{"formula": "ZrAl", "sg": "Cmcm", "xc": "RPBE + defect scattering theory", "remark": "not checked against measurements", "off-stoichiometry residual resistivity coefficient per at.% Zr excess, for Zr atoms occupying Al sites at low defect concentration [μΩ·cm]": 40.0, "off-stoichiometry residual resistivity coefficient per at.% Al excess, for Al atoms occupying Zr sites at low defect concentration [μΩ·cm]": 38.0}